Simulation summary

| Formula | Space group | Theory | Result |
|---|---|---|---|
| Zr$_3$V$_2$Ga$_3$ | P6$_3$/mcm | r²SCAN | zz component of the Zr electric-field-gradient tensor in its principal axis system -5.99 ×10²¹ V/m²; asymmetry parameter η of the Zr EFG tensor 0.21; absolute value of the nuclear quadrupole coupling constant of zirconium 25.5 MHz; highest-frequency Zr NQR line 7.58 MHz; zz component of the V electric-field-gradient tensor in its principal axis system -3.38 ×10²¹ V/m²; asymmetry parameter η of the V EFG tensor 0.07 |
| Cs$_2$SiH$_4$F$_2$ | C2/m | r²SCAN | zz component of the Cs electric-field-gradient tensor in its principal axis system -4.50 ×10²¹ V/m²; asymmetry parameter η of the Cs EFG tensor 0.68; absolute value of the nuclear quadrupole coupling constant of cesium 0.373 MHz; highest-frequency Cs NQR line 0.076 MHz; zz component of the Si electric-field-gradient tensor in its principal axis system 7.81 ×10²¹ V/m²; asymmetry parameter η of the Si EFG tensor 0.01 |
| Cu4HgF12 | Immm | r²SCAN | zz component of the Cu electric-field-gradient tensor in its principal axis system -12.0 ×10²¹ V/m²; asymmetry parameter η of the Cu EFG tensor 0.16; absolute value of the nuclear quadrupole coupling constant of copper 63.9 MHz; highest-frequency Cu NQR line 32.1 MHz |
| YCuAu | P$\bar{6}$m2 | r²SCAN | zz component of the Y electric-field-gradient tensor in its principal axis system -2.70 ×10²¹ V/m²; asymmetry parameter η of the Y EFG tensor 0.00; zz component of the Cu electric-field-gradient tensor in its principal axis system 7.34 ×10²¹ V/m²; asymmetry parameter η of the Cu EFG tensor 0.00; absolute value of the nuclear quadrupole coupling constant of copper 39.0 MHz; highest-frequency Cu NQR line 19.5 MHz |
| Ca3Pd2Zn7 | R-3m | r²SCAN | zz component of the Pd electric-field-gradient tensor in its principal axis system -1.42 ×10²¹ V/m²; asymmetry parameter η of the Pd EFG tensor 0.00; absolute value of the nuclear quadrupole coupling constant of palladium 22.7 MHz; highest-frequency Pd NQR line 6.81 MHz |
| Ba4SeS3 | Cmmm | r²SCAN+rVV10 | zz component of the Se electric-field-gradient tensor in its principal axis system 0.35 ×10²¹ V/m²; asymmetry parameter η of the Se EFG tensor 0.76 |
| Ag$_2$UO$_2$(PO$_4$)$_2$ | C2/m | r²SCAN | zz component of the Ag electric-field-gradient tensor in its principal axis system -5.97 ×10²¹ V/m²; asymmetry parameter η of the Ag EFG tensor 0.51; zz component of the P electric-field-gradient tensor in its principal axis system -2.20 ×10²¹ V/m²; asymmetry parameter η of the P EFG tensor 0.41 |
| Sc$_4$PdPtCu$_2$ | R$\bar{3}$m | r²SCAN | zz component of the Pd electric-field-gradient tensor in its principal axis system -0.30 ×10²¹ V/m²; asymmetry parameter η of the Pd EFG tensor 0.00; absolute value of the nuclear quadrupole coupling constant of palladium 4.83 MHz; highest-frequency Pd NQR line 1.45 MHz; zz component of the Cu electric-field-gradient tensor in its principal axis system -0.07 ×10²¹ V/m²; asymmetry parameter η of the Cu EFG tensor 0.00 |
| Ba$_2$HfZrS$_6$ | Fm$\bar{3}$m | r²SCAN+rVV10 | zz component of the Ba electric-field-gradient tensor in its principal axis system 0.00 ×10²¹ V/m²; zz component of the Hf electric-field-gradient tensor in its principal axis system 0.00 ×10²¹ V/m²; zz component of the Zr electric-field-gradient tensor in its principal axis system 0.00 ×10²¹ V/m²; zz component of the S electric-field-gradient tensor in its principal axis system 0.80 ×10²¹ V/m²; asymmetry parameter η of the S EFG tensor 0.00; absolute value of the nuclear quadrupole coupling constant of sulfur 1.34 MHz |
| Y2Ni3Al9 | Cmcm | r²SCAN | zz component of the Y electric-field-gradient tensor in its principal axis system -1.34 ×10²¹ V/m²; asymmetry parameter η of the Y EFG tensor 0.75 |
| Tl$_4$SeS$_2$ | Cmcm | r²SCAN+rVV10 | zz component of the Se electric-field-gradient tensor in its principal axis system -23.0 ×10²¹ V/m²; asymmetry parameter η of the Se EFG tensor 0.63; zz component of the S electric-field-gradient tensor in its principal axis system 11.7 ×10²¹ V/m²; asymmetry parameter η of the S EFG tensor 0.07; absolute value of the nuclear quadrupole coupling constant of sulfur 19.7 MHz; highest-frequency S NQR line 9.85 MHz |
| Cs4V2O7 | C2/m | r²SCAN | zz component of the V electric-field-gradient tensor in its principal axis system 3.58 ×10²¹ V/m²; asymmetry parameter η of the V EFG tensor 0.31; absolute value of the nuclear quadrupole coupling constant of vanadium 4.50 MHz; highest-frequency V NQR line 0.954 MHz |